low-density a-InGaZnO₄ model with ρ = 5.24 g·cm⁻³, Zn atom (bonded to 4 O; 2.65 Å from the defect) at interstitial H (charge -1; as H on metal; nearest metals In at 1.8 Å, Zn at 2.7 Å, Zn at 2.7 Å, Ga at 2.9 Å and Ga at 3.3 Å) / r2SCAN meta-GGA (remark: not checked against measurements; a learned potential made the glass; usually not the lowest form at this charge; without the cell's charged background, about 0.2 eV higher per unit of positive charge; with the core hole its sign may differ) / Zn 1s BE shift (initial state only) vs. mean Zn BE of the defect-free film -0.42 eV / change in the atom's initial-state Zn 1s binding energy on introducing the defect -0.20 eV